First-principles data

At the PBE0-D3(BJ)/SMD//B3LYP-D4 level, acid hydrolysis of the Ge-Ge bond of Ge(OH)3-GeH3 with H3O⁺ in aqueous solution (germanium cluster model) (3 further explicit waters, etchant at 1 mol/L, associative path) (remark: this method missed its lab check; probably too high, as the hydronium must stay beside the bond) shows a Gibbs energy of the reactant complex relative to the separated reactants (25 °C) of 13.6 kJ/mol, a Gibbs energy of the first transition state relative to the separated reactants (Ge-O forms and H transfer, 25 °C) of 42.8 kJ/mol, a Gibbs energy of the first intermediate relative to the separated reactants (adduct, 25 °C) of 46.5 kJ/mol, a Gibbs energy of the second transition state relative to the separated reactants (Ge-Ge breaks and 2 H transfers, 25 °C) of 201.0 kJ/mol, a Gibbs energy of the second intermediate relative to the separated reactants (with the bond broken and a new group on the center, 25 °C) of 197.8 kJ/mol and a Gibbs energy of the product complex relative to the separated reactants (25 °C) of 47.0 kJ/mol. At the r²SCAN+rVV10 level, the band of the Si-H stretch of SiH bonded to three Si (4 modes per cell) at the reacting site before the step Si-H* + Hf(OMe)4 → Si-Hf(OMe)3* + MeOH on H-saturated Si(100)-2×1 (two H per dimer, one on each Si) (1.2 nm² cell) shows a harmonic wavenumber (intensity-weighted mean) of 2157 cm-1, an anharmonic wavenumber (Morse estimate) of 2076 cm-1 and a harmonic wavenumber with D in place of H of 1551 cm-1. According to HSE06, the Ta_Hf-V_O associate in ordered Hf0.5Zr0.5O2 in Pc (polar orthorhombic phase, Hf and Zr in alternate (001) planes, charge -2, spin 1/2, on the O site with 1 Hf and 2 Zr at a mean 2.11 Å, about C1 symmetry, nucleus: Zr with 6 O at 2.03 to 2.31 Å, 3.06 Å from the atom with the most spin) (remark: not checked against measurements) has a quadrupole coupling eQVzz/h of ⁹¹Zr of 22.5 MHz and a field-gradient asymmetry η of 0.86. According to binary-encounter-Bethe (BEB) theory on G0W0 levels//ωB97X-D3(BJ), gaseous WCl5(NCO) (name: pentachloro(isocyanato)tungsten) (remark: not checked against measurements) has an electron-impact ionization rate coefficient (Maxwellian electrons, kT = 2 eV) of 4.6e-16 m³/s, an electron-impact ionization rate coefficient (Maxwellian electrons, kT = 3 eV) of 4.5e-15 m³/s, an electron-impact ionization rate coefficient (Maxwellian electrons, kT = 5 eV) of 3.3e-14 m³/s and an electron-impact ionization rate coefficient (Maxwellian electrons, kT = 10 eV) of 1.8e-13 m³/s. According to r²SCAN on HSE06 geometries, the Ga_Zr-Ge_Zr associate in baddeleyite (zirconium oxide) (charge 0, spin 1/2, about C1 symmetry, nucleus: Zr with 7 O at 2.04 to 2.37 Å, 4.83 Å from the atom with the most spin) (remark: a lower, rearranged state exists) has a quadrupole coupling eQVzz/h of ⁹¹Zr of -33.6 MHz and a net spin on the atom (in its Voronoi cell) of 0.000 electrons. According to r²SCAN on r²SCAN+rVV10 geometries, one triplet O2 molecule in La2Si2O7 glass (at one cell's lowest site, centred 2.35 Å from the nearest atom of the undisturbed glass, closest contact O to O 2.45 Å) (remark: not checked against measurements; a learned potential made the glass; the search can miss sites where the gas takes an electron or reacts) has a solution energy (from the free gas, negative if bound) of 0.60 eV. At the HSE06 on r²SCAN geometries level, an In atom (bonded to 5 O and 1 H; to 5 O without the defect; 1.93 Å from the defect) at an O vacancy holding one H (charge +1; as H on metal; the missing O was bonded to 1 In and 2 Ga; nearest metals Ga at 1.8 Å, In at 1.9 Å, Ga at 2.8 Å, Ga at 3.3 Å and Ga at 3.4 Å) in amorphous In-Ga-Zn oxide (In:Ga:Zn = 2:3:1) (remark: such values missed their lab check, which had only other elements; a learned potential made the glass) shows a quadrupole coupling C_Q of ¹¹⁵In of 146 MHz. According to B3LYP-D4/C-PCM with no outer waters, aqueous [WO(C3H2O4)(OH)(H2O)2] (distorted octahedral, doublet, ligand bound by 2 carboxyl O; ligand, in any protonation state: malonate) has a highest harmonic wavenumber of 3824 cm-1. According to HSE06 on r²SCAN geometries, an O atom (bonded to 1 In and 2 Ga; 1.72 Å from the defect) at interstitial H (charge +1; as a hydroxyl; nearest metals Ga at 2.3 Å, Zn at 2.3 Å, Ga at 2.4 Å, Ga at 2.5 Å and In at 2.8 Å) in amorphous In-Ga-Zn oxide (In:Ga:Zn = 1:4:1) (remark: such values missed their lab check; a learned potential made the glass) has a quadrupole coupling C_Q of ¹⁷O of 5.00 MHz. According to r2SCAN, an O atom (bonded to 4 In; 2.80 Å from the defect) at interstitial H (charge +1; as a hydroxyl; nearest metals In at 2.5 Å, In at 2.6 Å, In at 2.7 Å, In at 2.7 Å and Ga at 3.2 Å) in amorphous indium-gallium oxide (2:1 In:Ga) (remark: such values missed their lab check; a learned potential made the glass) has a quadrupole coupling C_Q of ¹⁷O of 1.93 MHz and a field-gradient asymmetry η of 0.52. According to RPBE on rescaled r²SCAN geometries, a free-standing (10-11) slab, 1.13 nm thick, of tantalum disilicide (TaSi2) in P6222 (29 atomic layers, both faces Si-terminated and cut 0.67 Å above the next Si layer, 300 K, current along [11-2-3]) (remark: not checked against measurements) has a ballistic conductance per width of 4.04 G₀/nm, a ballistic conductance per cross-sectional area of 0.275 ×10¹⁵ S/m², a ratio to the bulk's ballistic conductance per area of 0.739 and a ratio to the bulk's conductivity (at the same constant relaxation time) of 0.350. According to RPBE, a 3-atom Pd cluster on θ-TaN(0001), with a full layer of NH in the places of the next N (lowest form found, unreacted with the surface) (remark: the same calculation in r2SCAN+rVV10 missed its lab check; a cluster changed between flat and heaped in this method; an idealized termination; the flat form isn't level) has a binding energy per atom against isolated adatoms (positive if bound) of 0.90 eV and a binding energy per atom against free atoms (positive if bound) of 1.24 eV. According to PBEsol, a single adatom of F on a one-layer-thick WS2 sheet (remark: not checked against measurements) has an adsorption energy from the free atom (negative if bound) of -1.829 eV. According to harmonic transition-state theory on RPBE//rev-vdW-DF2, WOCl4* → WCl4* + O* on Cl-precovered, Si-terminated tetragonal WSi2(112) (6.4 Cl/nm²) (1.24 nm² cell) (remark: the surface itself rearranges; the layer has a lower arrangement that the search missed; the saddle has no imaginary mode on a rigid slab; the layer rearranges into a higher form than its reference, and a lower one may exist; may include a further rebuilding of the surface; DFT didn't follow the whole path; the saddle is mainly another motion than the bond's breaking; may be too fast, as any rise to the separated fragments isn't counted; the reactant is unbound in this method, so this means little) has a log10 of the forward rate constant in s⁻¹ (200 °C) of -17.6, a log10 of the forward rate constant in s⁻¹ (300 °C) of -12.6 and a log10 of the forward rate constant in s⁻¹ (400 °C) of -9.0. According to RPBE//rev-vdW-DF2, atomic H coadsorbed with 5.4 preadsorbed I atoms per nm² on Mo(321) (1.11 nm² cell) (remark: the same calculation in rev-vdW-DF2 missed its lab check on clean surfaces) has a formation energy (against H2(g)) of -0.38 eV and a change in adsorption energy from the clean surface (positive if weaker) of 0.30 eV. At the r2SCAN level, Ag_La in cubic lanthanum(III) oxide (on the 24d site with 6 O neighbours at a mean 2.45 Å) (remark: this charge state isn't settled) shows a distance from the Ag atom to its nearest neighbour, O (charge -2) of 2.22 Å, a displacement of the Ag atom from the lattice site (charge -2) of 0.90 Å, a distance from the Ag atom to its nearest neighbour, O (charge -4) of 2.52 Å and a displacement of the Ag atom from the lattice site (charge -4) of 1.28 Å. At the rev-vdW-DF2 level, atomic hydrogen adsorbed on the Ni–Si-terminated (010) surface of NiSi (axes b < a < c, the most weakly bound atom of an adsorbed layer of 10.4 H atoms/nm² (6 per cell), with the others left on the surface, most stable site) shows a largest displacement of a host atom (in the cell, from all its H atoms together) of 0.14 Å and a strain energy of the host lattice (in the cell, from all its H atoms together) of 0.35 eV. At the harmonic transition-state theory on optB88-vdW//rev-vdW-DF2 level, the reaction Ru(CH2CHCHCH2)(PhEt)* → Ru(PhEt)* + CH2CHCHCH2* on Ru(0001) precovered with 1.3 PhEt per nm² (1.59 nm² cell, PhEt: ethylbenzene) (remark: the same calculation in rev-vdW-DF2 missed its lab check on clean surfaces' barriers; an adsorbate's ring lies on the surface, and has nearly left its metal; the barrier may be far too high, as the path may not begin at the reactant's lowest pose; DFT didn't follow the whole path; may be too fast, as any rise to the separated fragments isn't counted) shows a log10 of the forward rate constant in s⁻¹ (200 °C) of 7.5, a log10 of the forward rate constant in s⁻¹ (300 °C) of 8.3 and a log10 of the forward rate constant in s⁻¹ (400 °C) of 8.9. According to B3LYP-D4/C-PCM, the first intermediate in the cleavage of the Si–Ge bond of the SiGe cluster model SiH2(GeH3)-GeH3 by HF in aqueous solution (4 further explicit waters, etchant at 1 mol/L, associative path; at this point: adduct) has a Si-Ge distance (bond to the leaving group) of 2.544 Å, a Si-F distance (new bond) of 1.853 Å and an angle between the new bond and the bond to the leaving group of 178 degrees. At the HSE06 (partly with r²SCAN force constants) + T-matrix and Boltzmann transport level, H_i in zinc telluride (ZnTe) in F-43m (charge -1, no free-carrier scattering, 1e20 defects/cm³, 300 K, relaxation-time approximation) (remark: the same calculation in r2SCAN missed its lab check on dopants that give free carriers; the defect's scattering is probably a little low; rough, as an atom is too loosely held to be harmonic) shows a phonon frequency (below which 50% of the heat is carried) of 1.1 THz and a phonon mean free path (below which 50% of the heat is carried) of 54 nm. According to HSE06 on r²SCAN geometries, an In atom (bonded to 5 O; 3.88 Å from the defect) at an O vacancy (charge +2; the missing O was bonded to 1 In, 1 Ga and 1 Zn; nearest metals In at 2.1 Å, Ga at 2.1 Å, Zn at 2.4 Å, In at 3.2 Å and Ga at 3.3 Å) in amorphous InGaZnO_x (In/Ga/Zn molar ratio 3/1/1) (remark: such values missed their lab check, which had only other elements; a learned potential made the glass; the sign means little, as η is near 1) has a quadrupole coupling C_Q of ¹¹⁵In of -211 MHz. According to PBEsol at r²SCAN's lattice, the Al_Ge-Si_Ge associate in argutite (germanium oxide) (charge -1, C2v symmetry, atom: the defect's Si, with 6 O as neighbours) has a single-atom (Einstein) wavenumber (stiffest axis, with all other atoms held) of 566 cm-1. At the CCSD(T) with measured sublimation enthalpies and rev-vdW-DF2's formation energy of the solid level, the reaction 12 Al(CH3)2Cl(g) + ScI3(g) → Al3Sc(s) + 6 Al(CH3)Cl2(g) + 3 AlI(g) + 18 CH3(g) shows a reaction enthalpy at 298 K of 35.23 eV. According to r2SCAN, interstitial O in amorphous InGaZnO4 of low density (5.53 g/cm³) (mean over sites) (remark: a learned potential made the glass; not checked against measurements, and a related check on crystals missed) has a transition level above valence band (0/-2) of 0.34 eV.